Calculated properties

When V2Fe (space group P-3m1, no. 164) is calculated with r2SCAN (remark: doubtful: a missing or small moment may come from starting with too little spin, or none), the DOS within ~0.2 eV of E_F is 0.988 states/eV per atom and the mean Fermi velocity ⟨v_F⟩ is 3.030 10⁵ m/s.